{"compound": "rhombohedral perovskite LaGaO3", "system": "phosphorus-on-oxygen substitution, 16.7% P-doped", "method": "r2SCAN", "lattice constant c [Å]": 13.47, "mean distance from the doped site to its 2 nearest neighbours [Å]": 2.501, "change in volume per atom [%]": 26.01}
{"compound": "monoclinic Hf4NbC2N3", "space_group": "Cm, no. 8", "method": "PET-MAD-S 1.6 (machine-learned potential)", "bulk modulus [GPa]": 214}
{"compound": "Mg2BiVO6", "space_group": "Cmcm", "system": "Se substituting for O (4-fold site), 1 in 24", "method": "r2SCAN", "theoretical widest gap near the Fermi level [eV]": 2.938, "theoretical gap between filled and empty levels [eV]": 2.938}
{"compound": "rhombohedral HgZnO2(11-20) surface", "space_group": "R-3m, no. 166", "system": "8.0 Å thick film", "method": "HSE06", "theoretical smallest direct gap [eV]": 2.692}
{"compound": "hexagonal Hf3InN2", "space_group": "P63/mmc, no. 194", "system": "gallium-on-indium substitution, 1 out of 6", "method": "MS-PBEl", "density of states within about 0.4 eV of the Fermi level [states/eV per atom]": 0.421}
{"compound": "triclinic As2SSe2", "space_group": "P-1, no. 2", "system": "lead-on-arsenic substitution (next to 3 Se), 1 out of 12", "method": "rVV10", "lattice constant a [Å]": 3.510, "lattice constant b [Å]": 9.037, "lattice constant c [Å]": 9.350, "mean distance from the doped site to its 3 nearest neighbours [Å]": 2.816, "change in volume per atom [%]": 0.383}
{"compound": "orthorhombic La3B4", "space_group": "Immm, no. 71", "method": "PET-OMAD-S (machine-learned potential)", "formation energy [eV per atom]": -0.20}
{"compound": "monoclinic CaPtAl4", "space_group": "P21/m, no. 11", "system": "zinc-on-aluminum substitution (4-fold site), 1 out of 16", "method": "r2SCAN+SOC", "density of states within about 0.4 eV of the Fermi level [states/eV per atom]": 0.309}
{"compound": "monoclinic InAl5N4P2", "space_group": "Cm, no. 8", "system": "iron-on-aluminum substitution (site 3 of 5), 1 out of 15", "method": "HSE06", "density of states within about 0.4 eV of the Fermi level [states/eV per atom]": 0.038, "spin polarisation near the Fermi level [%]": 0.08, "net spin moment of the cell [μB]": 3.502, "largest spin moment on one atom [μB]": 3.327}
{"compound": "trigonal SrMoF6", "space_group": "P312, no. 149", "system": "neutral lithium interstitial defect, 24 atoms per supercell", "method": "r2SCAN", "largest shift of a host atom [Å]": 0.232}
{"compound": "monoclinic Y5ScN6", "space_group": "C2/m, no. 12", "method": "r2SCAN", "hole mass (harmonic mean over directions) [m_e]": 0.385}
{"compound": "orthorhombic Zn4SSe2Te", "space_group": "Amm2, no. 38", "system": "neutral zinc vacancy defect (next to 2 Se and 2 Te), 32-atom simulation cell, with respect to the elemental phases", "method": "PET-OMAD-S+D3(BJ) (machine-learned potential)", "formation energy [eV]": 1.88}
{"compound": "Rh3Ni", "space_group": "Fmmm", "method": "PBEsol", "remark": "doubtful: it relaxed to a cell whose proportions differ from the given one's by over 8%", "elastic constant C13 [GPa]": 207.6, "elastic constant C33 [GPa]": 418.7, "elastic constant C44 [GPa]": 181.5, "largest spin moment on one atom [μB]": 0.456, "Poisson's ratio (Hill average)": 0.279, "longitudinal speed of sound in a polycrystal [km/s]": 6.206}
{"compound": "monoclinic Hf3ZrS4Te4", "space_group": "Pm, no. 6", "method": "PET-MAD-S 1.6 (machine-learned potential)", "remark": "doubtful: it includes the strain energy of another functional's geometry", "formation energy [eV per atom]": -1.42}
{"compound": "Ti2PdZn", "space_group": "F-43m", "system": "In substituting for Zn, 1 in 8", "method": "r2SCAN+D3(BJ)", "substitution energy [eV]": -0.26}
{"compound": "triclinic Au4C6Se5S", "space_group": "P1, no. 1", "method": "PBEsol", "remark": "doubtful: the cell and its end members may not have kept one structure", "energy of mixing from Au2C3S3 and Au2C3Se3 in the P-1 structure [meV/atom]": 1.103}